[PBE0-D3(BJ)] gaseous ScF2: Sc-L bond length (L bound through F) = 1.822 Å, intrinsic atomic orbital charge on the central Sc = 1.07 e, Bader charge of the central Sc atom = 1.49 e
[ωB97X-D3(BJ)] gaseous ScF⁺, doublet, cation of: scandium monofluoride: d(Sc–F) = 1.790 Å